Q: What does r2SCAN give for an O atom (bonded to 1 In and 3 Zn; 2.63 Å from the defect) at an O vacancy (charge +2; the missing O was bonded to 3 In and 1 Zn; nearest metals In at 2.0 Å, In at 2.2 Å, In at 2.6 Å, Zn at 2.8 Å and Zn at 2.9 Å) in amorphous In-Zn oxide (In:Zn = 1:3) (remark: such values missed their lab check; a learned potential made the glass; includes a lasting rearrangement of the glass)?
A: The ¹⁷O QCC (C_Q) is 2.58 MHz and the electric-field-gradient (EFG) asymmetry η is 0.13.

Task: estimate the r²SCAN+rVV10//rev-vdW-DF2 result for the surface reaction CH3C(C)O_ads → CH3CO_ads + C_ads over Rh(111) (remark: the same calculation in rev-vdW-DF2 missed its lab check; the slab's lower magnetic state isn't used).
Answer: activation energy (Ea) relative to the adsorbed reactant state 0.56 eV

Task: estimate the PBEsol on HSE06 geometries result for Sb replacing Al (Sb_Al) in α-Al2O3 (R-3c) (charge -1, spin 1/2, about C3 symmetry, nucleus: Al with 6 O at 1.90 to 1.94 Å, 3.13 Å from the atom with the most spin) (remark: the isotropic part lacks core polarization).
Answer: isotropic component of the aluminum-27 hyperfine interaction -4.09 MHz and axial part b of the aluminum-27 hyperfine interaction (A∥ = A_iso + 2b) 0.55 MHz

Q: What does ωB97M-V//ωB97X-D3(BJ) give for the electron-induced loss of a singly charged chlorine cation from gas-phase BHFCl leaving neutral BHF and 2 free electrons (remark: not checked against measurements)?
A: The thermochemical threshold Eth(0 K) is 18.37 eV.

Task: estimate the HSE06 on r²SCAN geometries result for an O atom (bonded to 1 In and 3 Ga at 1.87 to 2.62 Å) in amorphous 1:4:1 indium-gallium-zinc oxide (defect-free, melt-quenched sample 2) (remark: such values missed their lab check; a learned potential made the glass).
Answer: ¹⁷O QCC (C_Q) 4.40 MHz

Q: What does HSE06+D3(BJ)//r²SCAN+rVV10 give for a 2-atom Mo cluster on α-cristobalite SiO2(101) with 4.9 Si-H per nm² (lowest form found, unreacted with the surface) (remark: the same calculation in r2SCAN+rVV10 missed its lab check; rests on an intact structure that is metastable against reacting with the surface)?
A: The energy gain per atom on clustering of isolated adatoms (positive if clustering is favourable) is 1.13 eV, the ΔE for detaching one adatom to infinite separation on the surface is 2.27 eV and the cohesive energy per atom of the adsorbed cluster, including its bonding to the surface, vs. free atoms (positive = bound) is 1.51 eV.

Q: What does r²SCAN + T-matrix give for Zn replacing Si (Zn_Si) in 3C-SiC (charge state -2) (remark: not checked against measurements; the defect's scattering is probably a little low; a weak resonance can come from the cell's size)?
A: The resonant frequency of phonon–defect scattering is 5.3 THz.

Q: What does r2SCAN give for wz-AlN:Mg,V with 4.17% Mg and 2.08% V as percentages of all cation sites (0 GPa, Al45Mg2VN48 quasirandom supercell, single configuration, one polar domain) (remark: not checked against measurements)?
A: The elastic constant C11 is 390 GPa, the elastic constant C12 is 136 GPa, the elastic constant C13 is 107 GPa, the elastic constant C33 is 359 GPa and the elastic constant C44 is 118 GPa.